Computed values

When the (110) surface of Ti5CN4 (space group I4/mmm) (6.3 Å film) is calculated with HSE06, the calculated band gap is 0.00 eV.
We ran GW (G₀W₀@r2SCAN) on monoclinic ordered Pb3SnTe0.5S1.5Se2 (space group Cm) and found that its calculated band gap is 0.58 eV.